Ti4NbTe8 [C2/m] | r²SCAN+rVV10 | ΔH_f -0.78 eV/atom
rhombohedral Rb2Ba2O3 [R-3m], (0001) slab | r2SCAN | surface energy 0.02 J m⁻²